At the DFT-r2SCAN level, the (100) surface of Ga4AlAs5 [Imm2] (4.0 Å film) shows a conduction band minimum below the vacuum level of 3.57 eV.

At the DFT-HSE06 level, the (100) facet of Pb2SeTe [Pmmn] (4.4 Å thick film) shows a conduction band minimum below the vacuum level of 3.27 eV.

According to WC, the (001) facet of β-NaBH4 [P4_2/nmc] (11.6 Å thick film) has a conduction band minimum below the vacuum level of 0.93 eV.

At the HISS level, the (11-20) facet of CaHgO2 [P6_3/mmc] (3.6 Å thick film) shows a conduction band minimum below the vacuum level of 1.91 eV.

According to BLYP, the (001) facet of MgCd2SSe2 [Immm] (11.7 Å thick film) has a conduction band minimum below the vacuum level of 4.86 eV.

According to DFT (LDA), a two-dimensional crystal of Sb2SeTe2 [P2/m] (3 ML) has a conduction band minimum below the vacuum level of 4.85 eV.

According to DFT-HSE06, the (100) facet of BaSrSi [Pnma] (12.6 Å thick film) has a conduction band minimum below the vacuum level of 1.53 eV.

According to DFT-HSE06, the (100) surface of FrGaSSe [P-1] (11.1 Å film) has a conduction band minimum below the vacuum level of 2.40 eV.

At the HSE12 level, the (010) facet of PbCd2Se3 [C2/c] (12.3 Å thick film) shows a conduction band minimum below the vacuum level of 3.73 eV.

According to MS2, a two-dimensional crystal of LiSnBr3 [Cmc2_1] (2 ML) has a conduction band minimum below the vacuum level of 3.49 eV.

At the DFT (LDA) level, the (010) surface of Ga2Al3As4Sb [Imm2] (8.2 Å film) shows a conduction band minimum below the vacuum level of 4.17 eV.

According to DFT-HSE06, the (010) surface of KSnH [P21/m] (9.2 Å film) has a conduction band minimum below the vacuum level of 2.56 eV.

According to DFT-PBEsol, the (110) surface of Pb4SnS5 [C2/m] (7.8 Å film) has a conduction band minimum below the vacuum level of 3.71 eV.

According to DFT (LDA), the (110) facet of LiI [Fm-3m] (4.2 Å thick film) has a conduction band minimum below the vacuum level of 2.48 eV. In the lab, LiI (Fm-3m) shows an electron affinity of 1.4 eV.

At the DFT-PBEsol level, the (11-20) facet of ZnGeN2 [R3m] (4.8 Å thick film) shows a conduction band minimum below the vacuum level of 5.12 eV.

According to DFT-PBEsol, the (001) facet of wolframite InTaO4 [P2/c] (10.3 Å thick film) has a conduction band minimum below the vacuum level of 4.00 eV.

According to r2SCAN+D3(BJ), a two-dimensional crystal of HfZrSnSe6 [R3] (2 ML) has a conduction band minimum below the vacuum level of 5.70 eV.

At the TASK level, the (11-20) facet of LaCuS2 [P3m1] (12.1 Å thick film) shows a conduction band minimum below the vacuum level of 1.53 eV.

At the DFT (LDA) level, the (010) facet of K2W2O7 [P2_1/c] (6.9 Å thick film) shows a conduction band minimum below the vacuum level of 3.79 eV.

According to vdW-DF-cx, the (110) facet of SrGeN2 [I-42d] (8.0 Å thick film) has a conduction band minimum below the vacuum level of 1.78 eV.

According to DFT-PBEsol, the (001) facet of InGaTe3 [P2_1/c] (22.1 Å thick film) has a conduction band minimum below the vacuum level of 4.41 eV.

At the OFR2 level, a two-dimensional crystal of As [P-3m1] (4 ML) shows a conduction band minimum below the vacuum level of 4.26 eV.

According to DFT-r2SCAN, a two-dimensional crystal of CuGeO3 has a conduction band minimum below the vacuum level of 5.66 eV.

According to DFT-HSE06, the (010) surface of Sr2CeO4 [Pbam] (10.3 Å film) has a conduction band minimum below the vacuum level of 1.05 eV.